Computed values

1. clean InAs(001) with the β2(2×4) reconstruction, reaction PH2C(CH3)3(g) → PHC(CH3)3* + H* (dissociative adsorption; PHC(CH3)3 goes to the In atom and H to the As atom) at a threefold atom at the trench's edge and the dimer atom that it bears (bare In and bare As), 2.96 nm² surface cell: r²SCAN+rVV10 interatomic distance of the newly created P-In bond in the reaction product 2.53 Å, interatomic distance of the newly created H-As bond in the reaction product 1.51 Å